At the DFT (PBEsol) level, Ge3SeTe2 (space group P3m1) shows a volume per atom of 24.6 Å^3/atom.